Computed values

HSE06 gives an N-vacancy center plus extra F in the near-interface region of the Si3N4/Si(001) structure (0.1 Å from interface 1 on the Si side) (remark: one site in one model; shallow levels aren't counted) a stable charge state q for E_F = E_V (Si) of 2 e and a thermodynamically stable charge state for E_F at the Si CBM of 0.00 e.
B2GP-PLYP-D3(BJ)//ωB97X-D3(BJ) gives gaseous WCpH (name: (cyclopentadienyl)hydridotungsten) (remark: not checked against measurements) a vertical IP of 6.53 eV, an AIE of 6.35 eV, an adiabatic electron affinity of 0.91 eV and an anion vertical detachment energy of 0.89 eV.
r2SCAN on r2SCAN+rVV10 geometries predicts that intact adsorbed pyridine on OH-terminated amorphous InGaZnO4 (6.9 OH nm⁻²) (0.86 nm⁻² coverage) (remark: one small patch, and a learned potential made the glass; the surface is metastable, as it has a lower form; a bond of the surface opens) has a change in vacuum level on adsorption (after minus before) of -0.45 eV.
LAK on r2SCAN geometries predicts that an In atom (bonded to 5 O and 1 H; to 5 O without the defect; 2.01 Å from the defect) at an O vacancy holding one H (charge -1; as H on metal; the missing O was bonded to 3 In and 1 Ga; nearest metals In at 2.0 Å, Ga at 2.1 Å, In at 2.5 Å, In at 3.3 Å and In at 3.6 Å) in amorphous In-Ga oxide (In:Ga = 3:1) (remark: such values missed their lab check, which had only other elements; a learned potential made the glass; it may ionize in a larger cell; metals trap two of the electrons, and in HSE06 such forms are almost never as stable as charge +1; includes a lasting rearrangement of the glass) has a ¹¹⁵In nuclear quadrupole coupling constant (C_Q) of -209 MHz.
HSE06 gives Ag on Al's site in α-Al2O3 (R-3c) (in its lowest form at each charge) (remark: the supercell may bias an open shell's anisotropy; not checked against measurements) an ε(0/-1) − E_VBM at ΔV/V = -1.5% (hydrostatic) of 2.976 eV, an ε(0/-1) − E_VBM at ΔV/V = +1.5% (hydrostatic) of 2.850 eV, a Fermi level above E_V at which the stable charge state changes between 0 and -1, with -2% biaxial strain in the (001) plane of 3.022 eV, a Fermi level above E_V at which the stable charge state changes between 0 and -1, with +2% biaxial strain in the (001) plane of 2.593 eV, an ε(0/-1) − E_VBM for the lowest-energy orientation under [100] uniaxial stress at -1% strain of 2.900 eV and an ε(0/-1) − E_VBM for the lowest-energy orientation under [100] uniaxial stress at +1% strain of 2.824 eV.
ωB97M-V//ωB97X-D3(BJ) gives the gas-phase dissociation Hdmamp⁺ → (CH3)2NCHC(CH3)2OH⁺ + H (parent molecule: 1-dimethylamino-2-methyl-2-propanol) (remark: not checked against measurements) an energy change on dissociation at 0 K of 1.61 eV.
r2SCAN ΔSCF on r2SCAN+rVV10 geometries predicts that an O atom (bonded to H and C; accepting an H bond from O, donating an H bond to O) of intact adsorbed hexafluoroacetylacetone (enol) on TiN(111), with a full layer of O in the places of the next N, and H on one O in three (coverage 1.08 per nm²) (remark: not checked against measurements; an idealized termination; a bond of the surface opens) has a core-level O 1s binding-energy shift (relative to O bonded to H and C in gaseous Hhfac, after adding the adsorbate-free surface's work function) of -3.35 eV, an initial-state part of the O 1s shift (relative to O bonded to H and C in gaseous Hhfac, after adding the adsorbate-free surface's work function) of -1.78 eV and a final-state (screening) part of the O 1s shift (relative to O bonded to H and C in gaseous Hhfac, after adding the adsorbate-free surface's work function) of -1.57 eV.
BEEF-vdW on rev-vdW-DF2 geometries predicts that an ordered monolayer of the thiol C7H8S (R-SH → RS* + H*, R = benzyl, H* on a surface anion) on bare monoclinic HfO2(-111) (4.58 molecules per nm², 2 per cell) (remark: this kind of calculation missed its lab check; such changes were mostly too negative; protons moved, so the layer isn't quite the equation's product) has a change in work function after coating, taken as the vacuum-level step with band bending neglected of -0.75 eV.
LAK on r2SCAN geometries predicts that a Ga atom (neighbours O at 1.87, 1.90, 1.92, 2.01 and 2.02 Å; nearest metal Ga at 2.88 Å; 5.08 Å from the defect) at an O vacancy (charge +1; the missing O was bonded to 1 In, 2 Ga and 1 Zn; nearest metals Ga at 1.8 Å, In at 2.4 Å, Ga at 2.4 Å, Zn at 2.4 Å and Ga at 3.5 Å) in amorphous In-Ga-Zn oxide (In:Ga:Zn = 1:2:1) (remark: not checked against measurements; a learned potential made the glass; the isotropic part lacks core polarization; this form is never the stable one in HSE06) has an isotropic ⁶⁹Ga hyperfine interaction A_iso of 48.4 MHz, a ⁶⁹Ga principal hyperfine coupling (smallest in magnitude) of 46.4 MHz, an intermediate-magnitude principal value of the ⁶⁹Ga hyperfine tensor of 46.6 MHz and a ⁶⁹Ga HFC tensor principal value of greatest magnitude of 52.3 MHz.
r2SCAN-D4/SMD//B3LYP-D4 predicts that the aqueous cleavage of the Si-Si bond of SiF-Si under the dimer of a nine-atom cage cut from Si(100) and capped with H (a cluster model of silicon) by F⁻ (3 further explicit waters, etchant at 1 mol/L, an alternative to the lowest path found, associative path) (remark: this method missed its lab check; rough, as a constrained structure stands in for a saddle) has a free energy of activation ΔG_act (25 °C, max. rise from reactants or any prior minimum) of 63.5 kJ/mol.
r2SCAN+rVV10 predicts that the reaction Ru(EtCp)2 → C14H17Ru* + H* (by C-H scission; Ru(EtCp)2 = bis(ethylcyclopentadienyl)ruthenium) at a full inhibitor layer of pentanenitrile (bound by BuCN → C5H8N* + ½ H2; 2.5 per nm²), less one molecule per cell, on Ru (0001), bare (1.57 nm² of surface per supercell) has a Bader net atomic charge of the reacting Ru at the saddle point of 0.11 e, a Bader net atomic charge of the reacting C at the saddle point of -0.33 e and a Bader net atomic charge of the reacting H at the saddle point of -0.03 e.
r2SCAN-D4//PBE0-D3(BJ) gives the gas-phase reaction Hf(CH2tBu)(NMe2)3 → Hf(NMe2)3 + CH2tBu (remark: not checked against measurements) a bond dissociation energy at 298 K (as an enthalpy) of 291.0 kJ/mol.
r2SCAN+rVV10 predicts that layered hexagonal GaN (layers constrained to be planar) co-doped with 4.17% Be on the cation sublattice and 4.17% O on the anion sublattice (cell and ions relaxed to zero stress, single Ga46Be2N46O2 SQS cell) (remark: not checked against measurements) has an a lattice parameter of 3.278 angstrom and a unit-cell dimension along the c axis of 4.739 angstrom.
transition-state theory on rev-vdW-DF2//r2SCAN+rVV10 gives the etch step (*Si)2(*SiF)SiF + HF(g) → (*Si)2SiF2 + *SiHF (HF breaking the Si-Si dimer bond; biaxially strained by +2%) on F/Si(100)-(2×1) with F-Si-Si-F dimers (simulation box with 1.23 nm² in-plane area) (remark: r2SCAN+rVV10 missed its lab check on barriers) a log₁₀[r(1 Torr, 25 °C)/s⁻¹] for reaction from the gas phase (r per free site) of -14.7, a log₁₀[r(1 Torr, 250 °C)/s⁻¹] for reaction from the gas phase (r per free site) of -7.0, a log₁₀[r(1 Torr, 600 °C)/s⁻¹] for reaction from the gas phase (r per free site) of -2.8, a base-10 logarithm of the first-order rate constant in s⁻¹ for reaction of the adsorbed reactant at 25 °C of -9.0 and a base-10 logarithm of the first-order rate constant in s⁻¹ for reaction of the adsorbed reactant at 250 °C of 0.2.
harmonic transition-state theory on optB88-vdW//rev-vdW-DF2 gives the reaction Ni(acac)2* → Ni(CH3C(O)CC(CH3)O)(acac)* + H* on Al/Ni-terminated NiAl(110) precovered with 2.4 CH3 per nm² (1.64 nm² cell, acac: acetylacetonate) (remark: the same calculation in rev-vdW-DF2 missed its lab check on clean surfaces' barriers; may be too fast, as any rise to the separated fragments isn't counted) a log10 of the forward rate constant in s⁻¹ at 200 °C of -9.4, a log10 of the forward rate constant in s⁻¹ at 300 °C of -5.8 and a log10 of the forward rate constant in s⁻¹ at 400 °C of -3.2.
DD-r2SCAN gives a substitutional O impurity in Ge (lowest-energy configuration for each charge state) a transition level ε(−1/−2) measured from the VBM of 0.55 eV, a pressure dependence of the (-1/-2) level above E_V, d(E_T − E_V)/dP of 19 meV/GPa and a rate of change with pressure of E_C − E_T for the (-1/-2) level of 30 meV/GPa.
rev-vdW-DF2 predicts that CH3CH2O adsorbed on Br-precovered Mo(110) with 5.3 Br atoms per nm² (slab area 1.12 × 10⁻¹⁴ cm² per cell) (remark: this method missed its lab check on clean surfaces; the layer rearranges into a higher form than its reference, and a lower one may exist) has a reaction energy to form it from the gases CH4, H2O and H2 of 0.28 eV and a shift in adsorption energy vs. the clean surface (positive if weaker) of 0.43 eV.
transition-state theory on HSE06-D3(BJ)//r2SCAN+rVV10 predicts that tricarbonyl(2,3-dimethylbutadiene)ruthenium adsorbed on amorphous Ta2O5 surface with an OH density of 4.7 nm⁻² (1.27 nm² periodic slab, gas held at 10 Pa) (remark: not checked against measurements; one patch of a glass that a learned potential made; the slab has a lower form) has a log10 of the equilibrium fractional coverage by the intact molecule at 250 °C, ignoring reactions of -2.3.
RPBE//r2SCAN+rVV10 predicts that the removal of one surface atom as SiF4(g) on 4H-SiC(0001), with one H on each top Si atom, after replacing 9.2 H per nm² by F (0.98 nm² cell) (remark: not checked against measurements; a rebuilt layer, which a real surface needn't reach; an upper bound; on the hexagonally stacked one of this polytype's two terraces) has a lowest-energy removal cost among the sites examined, any ligands taken off the surface of 7.55 eV.
PBE0-D3(BJ)//ωB97X-D3(BJ) predicts that the gas-phase reaction e + CF3CH2CHF2 → CHF2CH2CF2 + F⁺ + 2e (parent molecule: 1,1,1,3,3-pentafluoropropane) has a 0 K thermochemical threshold energy of 22.65 eV.
r2SCAN predicts that In2O3 (Ia-3) with Ti on 6.25% of the In sites (1.9×10²¹ cm⁻³) (periodic array of neutral dopants, site beside 6 O, at the undoped r2SCAN lattice, site symmetry 2, no spin-orbit coupling) (remark: the same calculation in HSE06 missed its lab check; another form is close in energy, and other methods may prefer it) has a computed ΔE_g on doping (host-like band edges) of 0.166 eV.
PBE0-D3(BJ)//ωB97X-D3(BJ) predicts that the gas-phase ion-pair formation e⁻ + AlCl(NEt2) → Al(NEt2)⁺ + Cl⁻ + e⁻ (remark: not checked against measurements) has a 0 K thermochemical threshold energy of 7.38 eV.
rev-vdW-DF2//r2SCAN+rVV10 gives α-quartz SiO2(0001) with an initial geminal silanol density of 9.7 OH nm⁻², following HCl adsorption at 2.8 nm⁻² (periodic surface cell, 1.44 nm² in area) a vacuum level shift relative to the unmodified surface, referenced to the electrostatic potential deep in the slab of 0.46 eV.
transition-state theory on rev-vdW-DF2//r2SCAN+rVV10 gives the reaction O-[C3H9Si]* + Ru(EtCp)2 → O-Ru(EtCp)* + [C3H9Si]EtCp (Ru(EtCp)2 = bis(ethylcyclopentadienyl)ruthenium) at a full inhibitor layer of (dimethylamino)trimethylsilane (bound by SiMe3(NMe2) + H* → SiC3H9* + C2H7N; 3.0 per nm²) on hydroxylated m-ZrO2(-111) surface (4.5 bridging OH/nm²) (1.33 nm² periodic slab, gas held at 10 Pa) (remark: not checked against measurements; from a constrained structure, not a true saddle; the final products' energy is unknown; with estimated vibrations) a lg(r_net / s⁻¹) per site, competing pathways excluded, T = 150 °C of -70.5, a lg(r_net / s⁻¹) per site, competing pathways excluded, T = 250 °C of -57.4 and a lg(r_net / s⁻¹) per site, competing pathways excluded, T = 350 °C of -48.5.